Calculated properties

crystal	space group	system	functional	remark	result
Hg2CdO3	No. 36	on the lattice of Hg2ZnO3	HSE06	-	calculated minimum direct energy gap 0.926 eV
Ba2Ag2Bi2Se3S3	Pm	-	MACE-MPA-0 (machine-learned potential)	without LO-TO splitting	highest optical phonon frequency at Γ 234 1/cm
PdNiInSb	P4mm	-	SevenNet-0 (machine-learned potential)	-	C11 92.35 GPa; C12 98.31 GPa; C13 72.02 GPa; C33 143.4 GPa; C44 -50.94 GPa
MgMnSi	No. 129	-	PBEsol	-	D(E) averaged from about 0.2 eV below to about 0.2 eV above EF 0.520 states/eV per atom; DOS spin polarization near EF -7.12 %; G_VRH 56.71 GPa; Young's modulus (Voigt–Reuss–Hill average) 143.5 GPa; C11 163.7 GPa; C12 90.84 GPa
MgHgZn2Te4	No. 38	+2% biaxial strain in the (010) plane, other dimensions held	MN12-SX	-	calculated VBM–CBM gap 1.2 eV
stannite Cu2HgSiTe4	I-42m	+1% uniaxial strain along [100]	r2SCAN	-	strain energy Es 0.356 meV atom⁻¹; tension-positive uniaxial stress 0.429 GPa
LaAlF6	No. 225	-1% uniaxial strain along [110]	rSCAN	-	strain energy Es 0.273 meV atom⁻¹; tension-positive uniaxial stress -0.438 GPa
SrPbSSe	No. 160	-	B1WC	-	calculated VBM–CBM gap 2.3 eV